Simulation summary

pre-reactive complex of the gas-phase protonolysis reaction MoOF4 + CH3CH(CH3)OH -> MoO(CH3CH(CH3)O)F3 + HF, spin multiplicity 1
functional: ωB97X-D3(BJ)
entropy at 298 K and 1 bar relative to the separated reactants: -160.6 J/(mol K)
total Hirshfeld charge on the first reactant's atoms: -0.18 e

Rh(CH2CHCH2)(CO)···HF precursor complex on the gas-phase oxidative-addition pathway to RhH(CH2CHCH2)F(CO), spin multiplicity 1
functional: ωB97X-D3(BJ)
entropy at 298 K and 1 bar relative to the separated reactants: -114.4 J/(mol K)
total Hirshfeld charge on the first reactant's atoms: -0.12 e

post-reactive complex for Hf(CH3)I3 + Al(CH3)3 → Hf(CH3)2I2 + Al(CH3)2I (ligand exchange, gas phase), spin multiplicity 1
functional: ωB97X-D3(BJ)
entropy at 298 K and 1 bar relative to the separated reactants: -194.3 J/(mol K)
Hf-Al distance (additional bond between the two reactants): 2.81 Å
Hf-Al Mayer bond order (additional bond between the two reactants): 0.18
Hf-C distance (additional bond between the two reactants): 2.61 Å
Hf-C Mayer bond order (additional bond between the two reactants): 0.36
total Hirshfeld charge on the first reactant's atoms: -0.07 e

an intermediate of the gas-phase oxidative addition Mo(CH2CHCHCH2)2 + H2 → MoH2(CH2CHCHCH2)2, triplet, with both the old and the new bonds
functional: ωB97X-D3(BJ)
entropy at 298 K and 1 bar relative to the separated reactants: -103.7 J/(mol K)
total Hirshfeld charge on the first reactant's atoms: -0.06 e
net spin population on the first reactant's atoms: 1.92

product complex of the gas-phase abstraction Pt(acac)2 + O → Pt(CH3C(O)CHC(CH2)O)(acac) + OH, triplet; acac: acetylacetonate
functional: ωB97X-D3(BJ)
entropy at 298 K and 1 bar relative to the separated reactants: -104.8 J/(mol K)
Pt-O distance (additional bond between the two reactants): 1.94 Å
Pt-O Mayer bond order (additional bond between the two reactants): 0.98
total Hirshfeld charge on the first reactant's atoms: 0.40 e
net spin population on the first reactant's atoms: 1.93

post-reactive complex for GaF3 + SnCl4 → GaClF2 + SnCl3F (ligand exchange, gas phase), spin multiplicity 1
functional: ωB97X-D3(BJ)
entropy at 298 K and 1 bar relative to the separated reactants: -147.1 J/(mol K)
F-Sn distance (additional bond between the two reactants): 2.18 Å
F-Sn Mayer bond order (additional bond between the two reactants): 0.37
total Hirshfeld charge on the first reactant's atoms: -0.07 e

reactant complex of the gas-phase oxidative addition Ir(C2H4)(acac) + HI → IrH(C2H4)(acac)I, singlet; acac: acetylacetonate
functional: ωB97X-D3(BJ)
entropy at 298 K and 1 bar relative to the separated reactants: -143.5 J/(mol K)
total Hirshfeld charge on the first reactant's atoms: -0.24 e

the reactant complex of the gas-phase oxidative addition Ru(CO)3 + HBr → RuHBr(CO)3, singlet
functional: ωB97X-D3(BJ)
entropy at 298 K and 1 bar relative to the separated reactants: -132.2 J/(mol K)
total Hirshfeld charge on the first reactant's atoms: -0.22 e

encounter complex for gas-phase conversion of SiH2ClCH3 and BH3 into SiH3Cl and BH2CH3 by ligand exchange, spin multiplicity 1
functional: ωB97X-D3(BJ)
entropy at 298 K and 1 bar relative to the separated reactants: -137.6 J/(mol K)
Si-B distance (additional bond between the two reactants): 2.15 Å
Si-B Mayer bond order (additional bond between the two reactants): 0.37
H-B distance (additional bond between the two reactants): 1.29 Å
H-B Mayer bond order (additional bond between the two reactants): 0.45
total Hirshfeld charge on the first reactant's atoms: 0.17 e

product complex of the gas-phase protolysis Ta((CH3)3CN)(N(CH3)2)3 + N2H4 → Ta((CH3)3CN)(N(CH3)2)2(NH2NH) + HN(CH3)2, spin multiplicity 1
functional: ωB97X-D3(BJ)
entropy at 298 K and 1 bar relative to the separated reactants: -186.4 J/(mol K)
total Hirshfeld charge on the first reactant's atoms: -0.05 e

pre-reactive complex for the protonolysis reaction Ti(OH)3I + H2O → Ti(OH)4 + HI in the gas phase, spin multiplicity 1
functional: ωB97X-D3(BJ)
entropy at 298 K and 1 bar relative to the separated reactants: -145.6 J/(mol K)
total Hirshfeld charge on the first reactant's atoms: -0.16 e

pre-reactive complex for the protonolysis reaction Hf(CH3O)3F + CH3OH → Hf(CH3O)4 + HF in the gas phase, spin multiplicity 1
functional: ωB97X-D3(BJ)
entropy at 298 K and 1 bar relative to the separated reactants: -158.2 J/(mol K)
total Hirshfeld charge on the first reactant's atoms: -0.19 e

post-reaction adduct of the vapor-phase protonolysis Co(CH2CHCH2)(CO)3 + (CH3)3CNH2 → Co((CH3)3CNH)(CO)3 + CH3CHCH2, spin multiplicity 1
functional: ωB97X-D3(BJ) (ωB97X-V for some structures)
entropy at 298 K and 1 bar relative to the separated reactants: -178.6 J/(mol K)

the reactant complex of the gas-phase ligand exchange WO(CH3)3Cl + Al(CH3)3 → WO(CH3)4 + Al(CH3)2Cl, singlet
functional: ωB97X-D3(BJ)
entropy at 298 K and 1 bar relative to the separated reactants: -192.6 J/(mol K)
O-Al distance (additional bond between the two reactants): 2.00 Å
O-Al Mayer bond order (additional bond between the two reactants): 0.45
total Hirshfeld charge on the first reactant's atoms: 0.26 e

product complex of the gas-phase protolysis Ru(CH3)Cp(CO)2 + HCl → Ru(CH3)Cl(CO)2 + CpH, spin multiplicity 1
functional: ωB97X-D3(BJ)
entropy at 298 K and 1 bar relative to the separated reactants: -124.9 J/(mol K)
total Hirshfeld charge on the first reactant's atoms: 0.30 e

product complex of the gas-phase ligand exchange MoCp2Cl2 + Al(CH3)3 → Mo(CH3)Cp2Cl + Al(CH3)2Cl, spin multiplicity 1
functional: ωB97X-D3(BJ)
remark: spin-contaminated
entropy at 298 K and 1 bar relative to the separated reactants: -207.4 J/(mol K)
Cl-Al distance (additional bond between the two reactants): 2.34 Å
Cl-Al Mayer bond order (additional bond between the two reactants): 0.57
total Hirshfeld charge on the first reactant's atoms: 0.26 e

pre-reactive complex for the protonolysis reaction GeCl4 + HN(CH3)2 → GeCl3N(CH3)2 + HCl in the gas phase, spin multiplicity 1
functional: ωB97X-D3(BJ)
entropy at 298 K and 1 bar relative to the separated reactants: -163.5 J/(mol K)
total Hirshfeld charge on the first reactant's atoms: -0.23 e

gas-phase ligand-exchange intermediate (reactants Sc(CH3)Br2 + Al(CH3)3, products Sc(CH3)2Br + Al(CH3)2Br), spin singlet, original and newly formed bonds coexisting
functional: ωB97X-D3(BJ)
entropy at 298 K and 1 bar relative to the separated reactants: -188.5 J/(mol K)
total Hirshfeld charge on the first reactant's atoms: -0.03 e

pre-reactive complex for the protonolysis reaction RuCl4 + HCOOH → Ru(HCOO)Cl3 + HCl in the gas phase, spin multiplicity 1
functional: ωB97X-D3(BJ)
remark: a ground state's spin is unsure
entropy at 298 K and 1 bar relative to the separated reactants: -154.0 J/(mol K)

gas-phase ligand-exchange intermediate (reactants ReF6 + AlI3, products ReF5I + AlFI2), doublet (S = 1/2), with the breaking bond not yet broken and the forming bond already formed
functional: ωB97X-D3(BJ)
entropy at 298 K and 1 bar relative to the separated reactants: -171.4 J/(mol K)
total Hirshfeld charge on the first reactant's atoms: -0.15 e
net spin population on the first reactant's atoms: 1.02

Pt(CH3)2(CO)···SiH2Cl2 precursor complex on the gas-phase oxidative-addition pathway to PtH(SiHCl2)(CH3)2(CO), spin multiplicity 1
functional: ωB97X-D3(BJ)
entropy at 298 K and 1 bar relative to the separated reactants: -169.2 J/(mol K)
Pt-Cl distance (additional bond between the two reactants): 2.54 Å
Pt-Cl Mayer bond order (additional bond between the two reactants): 0.24
total Hirshfeld charge on the first reactant's atoms: -0.06 e

gas-phase ligand-exchange intermediate (reactants YCl3 + AlH(CH3)2, products YHCl2 + Al(CH3)2Cl), spin singlet, original and newly formed bonds coexisting
functional: ωB97X-D3(BJ)
entropy at 298 K and 1 bar relative to the separated reactants: -157.6 J/(mol K)
Y-Al distance (additional bond between the two reactants): 3.17 Å
Y-Al Mayer bond order (additional bond between the two reactants): 0.16
total Hirshfeld charge on the first reactant's atoms: 0.03 e

reactant complex of the gas-phase oxidative addition Cu(acac) + HCl → CuH(acac)Cl, singlet; acac: acetylacetonate
functional: ωB97X-D3(BJ)
entropy at 298 K and 1 bar relative to the separated reactants: -124.0 J/(mol K)
total Hirshfeld charge on the first reactant's atoms: -0.12 e

pre-reactive complex of the abstraction MoO2Cl2 + GeH3 → MoO2Cl + GeH3Cl in the gas phase, doublet state
functional: ωB97X-D3(BJ)
entropy at 298 K and 1 bar relative to the separated reactants: -142.7 J/(mol K)
Mo-Ge distance (additional bond between the two reactants): 2.78 Å
Mo-Ge Mayer bond order (additional bond between the two reactants): 0.48
total Hirshfeld charge on the first reactant's atoms: -0.21 e
net spin population on the first reactant's atoms: 0.60